First-principles data

Ru5CoAl4 [P4/mmm, no. 123]
functional: PET-OMat-S (machine-learned potential)
V/N: 13 Å³ per atom

PrTiGe [P4/nmm, no. 129], ε_biax = +2.4% in the (100) plane
functional: SevenNet-l3i5 (machine-learned potential)
total energy per atom referenced to zero strain: 7.456 meV per atom
average in-plane stress (tensile positive): 2.134 GPa

Mg3SSe2 [P3m1, no. 156]
functional: r2SCAN
E_form: -1.5 eV/atom

LiBaSrO6At [F-43m, no. 216]
functional: PBEsol
remark: doubtful
static relative permittivity: 27

strontium hexafluorogermanate [Fm-3m, no. 225]
functional: SCAN
electron effective mass m*: 0.65 m₀

Ba3LaAu4 [P4/mmm]
functional: PET-OMat-S (machine-learned potential)
V/N: 31 Å³ per atom

TiCrB4 [P6/mmm, no. 191]
functional: PBEsol
DOS within ~0.4 eV of E_F: 0.499 states/eV per atom

La6FeCoSn2 [I4mm, no. 107], -3% [100] uniaxial strain
functional: PBEsol
theoretical band gap E_g: 0.0 eV